DFT results

## Ga<sub>2</sub>AlB<sub>2</sub>P<sub>5</sub> (No. 160)
PET-OMat-S (machine-learned potential) results
lowest optical phonon at the zone centre (negative if imaginary): 62.74 cm⁻¹

## InAlO<sub>3</sub> (No. 12)
MACE-MPA-0 (machine-learned potential) results
lowest optical phonon at the zone centre (negative if imaginary): 78.73 cm⁻¹

## BiSbTe (P3m1)
GGA-PBEsol results
lowest optical phonon at the zone centre (negative if imaginary): 27.56 cm⁻¹

## C (R-3m), sheet, 1 layer
optB86b-vdW results
lowest optical phonon at the zone centre (negative if imaginary): 862.5 cm⁻¹

## Ge<sub>2</sub>SbAuTe<sub>5</sub> (No. 156)
SevenNet-0 (machine-learned potential) results
lowest optical phonon at the zone centre (negative if imaginary): -38.83 cm⁻¹

## In<sub>2</sub>AlAs<sub>2</sub>Sb (No. 156)
GGA-PBEsol results
lowest optical phonon at the zone centre (negative if imaginary): 33.97 cm⁻¹

## Ga<sub>4</sub>AlSb<sub>5</sub> (No. 44)
GGA-PBE results
lowest optical phonon at the zone centre (negative if imaginary): 46.62 cm⁻¹

## MnFeGe<sub>4</sub> (No. 97)
GGA-PBEsol results
lowest optical phonon at the zone centre (negative if imaginary): 142.6 cm⁻¹

## Al<sub>4</sub>AsSb<sub>3</sub> (No. 8)
GGA-PBEsol results
lowest optical phonon at the zone centre (negative if imaginary): 48.98 cm⁻¹

## LiAg<sub>2</sub> (No. 164)
PET-OMAD-S (machine-learned potential) results
lowest optical phonon at the zone centre (negative if imaginary): 59.04 cm⁻¹

## Cu<sub>2</sub>CdTiS<sub>4</sub> (No. 121)
GGA-PBEsol results
lowest optical phonon at the zone centre (negative if imaginary): 58.59 cm⁻¹

## FeCoNi (No. 107)
SevenNet-0 (machine-learned potential) results
remark: doubtful: it relaxed to a cell whose proportions differ from the given one's by over 8%
lowest optical phonon at the zone centre (negative if imaginary): 128.4 cm⁻¹